1. ordered LuSi2Ta0.5Nb0.5O8 (P-4m2): PW91 (remark: doubtful: it includes the strain energy of another functional's geometry) energy of mixing from LuSi2NbO8 and LuSi2TaO8 in the I-4m2 structure -0.002 meV/atom